Simulation summary

Formula	Symmetry	Case	Method	Remark	Result
amorphous In-Ga-Zn oxide (In:Ga:Zn = 3:2:1)	-	metal with a share of the trapped electrons at an O vacancy holding one H (charge -1; with two electrons trapped on metals)	LAK ΔSCF on r2SCAN geometries	not checked against measurements; a learned potential made the glass; most sites may ionize in a larger cell; some sites include a lasting rearrangement of the glass; most sites are probably less stable than at charge +1	dispersion (1 s.d.) of indium 3d core-level shifts among the 9 such sites occupied by indium 0.32 eV
gaseous SiF4(PMe3)⁺	-	doublet, in loosely held pieces, cation of: tetrafluoro(trimethylphosphine)silicon	ωB97X-D3(BJ)	-	vibrational zero-point energy 3.440 eV
amorphous In-Ga-Zn oxide (In:Ga:Zn = 1:3:6)	-	In atom (neighbours O at 2.05, 2.21, 2.24 and 2.30 Å; H at 1.72 Å; nearest metal Zn at 3.02 Å; 1.72 Å from the defect) at an O vacancy holding two H (charge 0; as two H on metals; the missing O was bonded to 1 In, 1 Ga and 2 Zn; nearest metals Ga at 1.8 Å, Zn at 1.8 Å, Zn at 2.5 Å, In at 2.9 Å and Zn at 3.5 Å)	r2SCAN ΔSCF	not checked against measurements; a learned potential made the glass; includes a lasting rearrangement of the glass	In 3d XPS binding energy shift vs. the mean over In atoms in the defect-free film 0.13 eV
oxidation of the Si–H bond in the silicon cluster model SiH(SiH3)2–H by HO2⁻ in aqueous solution	-	no further explicit waters, etchant at 1 mol/L	LC-ωPBE-D3(BJ)/SMD//B3LYP-D4	this method missed its lab check; with so few waters the separated reactants lie too high, so the etchant seems too reactive	ΔGRC relative to isolated reactants (T = 25 °C) 25.8 kJ/mol; ΔGPC relative to isolated reactants (T = 25 °C) -422.8 kJ/mol
cubic diamond (C)	-	Zr at a substitutional site, uncharged	HSE06 (partly with r2SCAN force constants) + T-matrix	not checked against measurements; from a small supercell, whose images affect the defect strongly	ν_res for phonon scattering 5.5 THz
sinoite (Si2N2O)	-	defect pair of an Al dopant on a Si site and a H interstitial, charge -1, spin 1/2, about C1 symmetry, nucleus: O with 2 Si at 1.61 to 1.63 Å, 2.46 Å from the atom with the most spin	HSE06	this charge is never the stable one	¹⁷O principal hyperfine coupling constant (smallest in magnitude) -11.9 MHz; intermediate-magnitude principal value of the ¹⁷O hyperfine tensor -11.9 MHz; largest-magnitude principal value of the ¹⁷O hyperfine tensor -22.4 MHz; core-polarization contribution to the ¹⁷O isotropic hyperfine coupling constant 2.36 MHz
elementary step H2O* → OH* + H* on O-covered Ru(0001) with 11.8 preadsorbed O atoms per nm²	-	slab area 1.02 × 10⁻¹⁴ cm² per cell	harmonic transition-state theory on r2SCAN+rVV10//rev-vdW-DF2	the same calculation in rev-vdW-DF2 missed its lab check on clean surfaces' barriers	log10 of the site-normalized backward rate constant in s⁻¹ at unit coverages, 300 °C 8.6; log10(reaction probability per collision from the gas) at 300 °C, site blocking by the layer ignored -4.8
GeS2 glass	-	reaction S-S + HF → S-F + H-S of one molecule with one S-S bond, at one 2.02 Å bond picked for a low product and as typical, with the attacked S bonded to 1 S and 1 Ge, and the leaving S to 1 S and 1 Ge at an angle of 105° to the bond	r2SCAN+rVV10	this method missed its lab check on reaction energies; a learned potential made the glass	change in Gibbs free energy on reaction at 1 bar per gaseous species and 25 °C 1.25 eV; change in Gibbs free energy on reaction at 1 bar per gaseous species and 400 °C 1.76 eV; change in Gibbs free energy on reaction at 1 bar per gaseous species and 900 °C 2.41 eV
reaction MoF6* + H* → MoF5* + HF* on Si-terminated tetragonal MoSi2(112)	-	-	r2SCAN+rVV10//rev-vdW-DF2	this method puts whole depositions too far uphill	ΔE of reaction with adsorbates at infinite separation 0.76 eV
δ′-Ti2N	I41/amd	r2SCAN structure	r2SCAN + Boltzmann transport with a constant mean free path	not checked against measurements	three-axis-averaged transverse orbital Δρ/ρ(0) at Bℓ = 100 T nm (ℓ the mean free path) 1.8 %; three-axis-averaged transverse orbital Δρ/ρ(0) at Bℓ = 1000 T nm (ℓ the mean free path) 43 %; orbital Δρ/ρ (B ∥ I, three-axis average, Bℓ = 100 T nm) 0.74 %; orbital Δρ/ρ (B ∥ I, three-axis average, Bℓ = 1000 T nm) 14 %
β-Si3N4(0001) with 6.0 OH and 6.0 NH per nm²	-	reaction O-H* + Ru(EtCp)2 → O-Ru(EtCp)* + EtCpH (Ru(EtCp)2 = bis(ethylcyclopentadienyl)ruthenium) at a full inhibitor layer of (dimethylamino)trimethylsilane (bound by SiMe3(NMe2) + H* → SiC3H9* + C2H7N; 2.0 per nm²), 1.50 nm² cell	optB88-vdW//r2SCAN+rVV10	not checked against measurements; an unconfirmed saddle; the slab has a lower form	apparent activation energy relative to the separated reactants 2.44 eV; ΔE‡ (from the adsorbed state) 3.29 eV; inhibitor-induced shift in transition-state energy (inhibited minus uninhibited surface, each at its best site) 1.92 eV
Cu2O	Pn-3m	H on O's site	G₀W₀@r2SCAN + r2SCAN relaxation energies	spin-orbit coupling matters here, and is left out; the carriers probably lie mostly on the host's atoms; a doubtful quasiparticle; not converged with the cell's size; not checked against measurements	transition level ε(0/−) measured from the VBM 1.36 eV
CoSi2	Fm-3m	fluorite-type structure, in uniaxial strain normal to (110), lateral lattice held	RPBE	not checked against measurements; in r2SCAN an instability sets in before the peak	theoretical strength σth without Poisson contraction (uniaxial strain, first Cauchy stress peak) 27.8 GPa; ε_eng at peak tensile stress 24 %
Ta_Nb defect 1.2 Å beneath the Si-terminated (10-12) surface of NbSi2	-	-	RPBE on rescaled rev-vdW-DF2 geometries	the same calculation in rev-vdW-DF2 missed its lab check on pure metals	ΔE_sub (Ta from Ta(s), Nb to Nb(s)) 0.25 eV; seg. energy (ref. like site at depth 4.1 Å, negative favors this site) 0.03 eV
HfSiO4	I41/amd	P on Si's site, net spin 0 μB at charge -1 and 1 μB at charge -2	HISS	it has rearranged away from the named sites; one charge is never the lowest (negative U); from an extrapolated curve; such values missed their lab check	structural relaxation energy of the q = -2 state from the atomic positions of the q = -1 state 2.78 eV; HR factor, q = -2, starting at the q = -1 geometry 62
the aqueous cleavage of the Ge-Cl bond of Ge(OH)3-Cl by OH⁻	-	3 further explicit waters, etchant at 1 mol/L, associative path	r2SCAN-D4/SMD//B3LYP-D4	this method missed its lab check	ΔG‡ at 25 °C (maximum rise in G from the reactants or any prior minimum) 30.2 kJ/mol; log10 of the reaction rate per bond in 1/s from the Eyring equation at 25 °C with 1 M etchant 7.5
gas-phase dissociative ionization e⁻ + SiCl3(OPh) → SiCl2(OPh) + Cl⁺ + 2 e⁻	-	-	PBE0-D3(BJ)//ωB97X-D3(BJ)	not checked against measurements	thermodynamic threshold (T = 0 K) 17.66 eV
otherwise uncovered (110) surface of AlAs	-	reaction H* → H(g) (desorption of a radical) at a surface Al atom, with a bare neighbouring As atom, 1.36 nm² surface cell	HSE06-D3(BJ)//r2SCAN+rVV10	not checked against measurements	E_des 1.54 eV
gas-phase dissociative electron attachment e⁻ + Mo(iPrCp)2 → Mo(iPrCp) + iPrCp⁻	-	-	r2SCAN-D4//ωB97X-D3(BJ)	not checked against measurements	thermodynamic threshold (T = 0 K) 3.58 eV
CH3CH2I on (CH3)3CN-precovered Mo(110) (2.9 (CH3)3CN/nm²)	-	slab area 1.75 × 10⁻¹⁴ cm² per cell	rev-vdW-DF2	-	net QTAIM charge on the adsorbate -0.23 e; change in work function due to adsorption -0.19 eV; highest harmonic wavenumber of the adsorbate 3091 cm^-1
gas-phase reaction SeMe(NMe2) → SeMe + NMe2	-	-	PBE0-D3(BJ)	-	r(Se-N), leaving ligand, reactant geometry 1.839 Å; total Mayer-Wiberg bond order to the leaving ligand 0.95; relaxed bond stiffness (inverse compliance) of the bond being cleaved 282 N/m; q_Bader(leaving ligand) in the reactant -0.34 e; De (frozen fragment geometries) 221 kJ/mol
amorphous InGaZnO4 of low density (4.75 g/cm³)	-	O atom (neighbours Ga at 1.86 Å (which has 4 O), Ga at 1.88 Å (3 O), In at 2.15 Å (5 O); 2.36 Å from the defect) at an O vacancy (charge +1; the missing O was bonded to 2 In and 1 Ga; nearest metals Ga at 1.7 Å, In at 2.3 Å, In at 2.3 Å, Ga at 3.3 Å and Zn at 3.3 Å)	LAK on r2SCAN geometries	a learned potential made the glass; this form is never the stable one in HSE06	s-projected atomic spin population (PAW sphere) 0.013 electrons; p-orbital spin population in the atom's PAW sphere 0.037 electrons
gas-phase dissociative ionization e⁻ + BMe2(OSiH3) → BMe(OSiH3)⁺ + CH3 + 2 e⁻	-	-	r2SCAN-D4//ωB97X-D3(BJ)	not checked against measurements	thermodynamic threshold (T = 0 K) 9.73 eV
alpha-Al2O3	-	Ru interstitial, μ_tot(q = 0) = 2 μB, μ_tot(q = -1) = 1 μB	HISS	the spin is unsure; a lower electronic state was found; one charge is never the lowest (negative U); one vibration describes it poorly; from an extrapolated curve; such values missed their lab check	HR factor, q = -1, starting at the q = 0 geometry 110